DFT results

wurtzite ZnO(0001) surface hydroxylated with 5.6 OH/nm² at bridging sites, HfCl4 adsorbed on a full inhibitor layer of (dimethylamino)trimethylsilane (bound by SiMe3(NMe2) + H* → SiC3H9* + C2H7N; 2.8 per nm²), 1.44 nm² slab cell, gas phase at 10 Pa; transition-state theory on r2SCAN+rVV10 (remark: not checked against measurements; it binds more strongly between the inhibitors; rates may be too high at low temperature; the polar slab has an unscreened field; with estimated vibrations); base-10 logarithm of the equilibrium fractional coverage of the intact adsorbate at 250 °C, without reactions -10.3
amorphous SiO₂ with 4.1×10¹⁴ OH/cm², reaction O-[C3H9Si]* + Mo(MeCp)(CO)2(NO) → O-Mo(CO)2(NO)* + [C3H9Si]MeCp (Mo(MeCp)(CO)2(NO) = dicarbonyl(methylcyclopentadienyl)(nitrosyl)molybdenum) at a full inhibitor layer of (dimethylamino)trimethylsilane (bound by SiMe3(NMe2) + H* → SiC3H9* + C2H7N; 2.8 per nm²), 1.45 nm² slab cell, gas phase at 10 Pa; transition-state theory on rev-vdW-DF2//r2SCAN+rVV10 (remark: not checked against measurements; from a constrained structure, not a true saddle; one patch of a glass that a learned potential made; the slab has a lower form; with estimated vibrations); log10 of the rate constant from the adsorbed state in s⁻¹ at 250 °C -27.7
amorphous HfO₂ with 6.7×10¹⁴ OH/cm², trichloro(cyclopentadienyl)hafnium adsorbed on a full inhibitor layer of aniline (bound by aniline + OH* → C6H6N* + H2O; 4.2 per nm²), surface cell area 1.19 nm²; transition-state theory on HSE06-D3(BJ)//r2SCAN+rVV10 (remark: not checked against measurements; one patch of a glass that a learned potential made; with estimated vibrations); log10(k_des/s⁻¹) for molecular desorption at 150 °C 10.6; log10(k_des/s⁻¹) for molecular desorption at 250 °C 12.0; log10(k_des/s⁻¹) for molecular desorption at 350 °C 12.9
amorphous Si₃N₄ film surface with NH₂ and NH site densities of 4.3 and 4.3 nm⁻², respectively, reaction N-[C6H12BO2]* + HfCl4 → N-HfCl3* + [C6H12BO2]Cl at a full inhibitor layer of pinacolborane (bound by HBpin + H* → BC6H12O2* + H2; 1.7 per nm²), 1.16 nm² slab cell, gas phase at 10 Pa; transition-state theory on HSE06-D3(BJ)//r2SCAN+rVV10 (remark: not checked against measurements; an unconfirmed saddle; its edge-sharing tetrahedra may be unusually reactive; one patch of a glass that a learned potential made; the slab has a lower form; with estimated vibrations); log10 of the rate constant from the adsorbed state in s⁻¹ at 250 °C -4.3
clean TiN(100), reaction Mo(CO)6 → Mo(CO)5* + CO* at a full inhibitor layer of butylamine (bound by BuNH2 → C4H10N* + ½ H2; 5.6 per nm²), 1.78 nm² slab cell, gas phase at 10 Pa; transition-state theory on optB88-vdW//r2SCAN+rVV10 (remark: not checked against measurements; from a constrained structure, not a true saddle; its electronic state is in doubt; the final products' energy is unknown; with estimated vibrations); log10 of the site-normalised net rate (s⁻¹) at 150 °C, parallel reactions not considered -46.9; log10 of the site-normalised net rate (s⁻¹) at 250 °C, parallel reactions not considered -38.3; log10 of the site-normalised net rate (s⁻¹) at 350 °C, parallel reactions not considered -32.4
amorphous MoO3 with 4.1 OH per nm² (a model of molybdenum's native oxide), carrying the product of Ru(cymene)(chd) → Ru(cymene)* + chd, reaction Ru(cymene)* + H2 → RuH(cymene)* + H* (with that H on an atom that held the fragment), surface cell area 1.46 nm²; HSE06-D3(BJ)//r2SCAN+rVV10 (remark: not checked against measurements; a lower path may exist; from a constrained structure, not a true saddle; includes a rearrangement of the surface; one patch of a glass that a learned potential made; the precursor's own reaction is doubtful); activation barrier relative to the adsorbed state 0.27 eV
amorphous WO3 with 4.1 OH per nm² (a model of tungsten's native oxide), carrying the product of O-H* + MoCp2H2 → O-MoH2(C5H5)* + CpH, H2 adsorbed, surface cell area 1.46 nm²; r2SCAN+rVV10 (remark: not checked against measurements; one patch of a glass that a learned potential made); adsorption energy for molecular (undissociated) adsorption, negative if favourable -0.11 eV
AlN(0001), with NH2 on three in four of the top Al atoms and NH3 on the rest, carrying the product of N-H* + Ru(EtCp)(dmpd) → N-Ru(EtCp)* + Hdmpd, H2 adsorbed, surface cell area 1.00 nm²; r2SCAN+rVV10 (remark: not checked against measurements; the polar slab has an unscreened field; the precursor's own reaction is doubtful); adsorption energy for molecular (undissociated) adsorption, negative if favourable -0.13 eV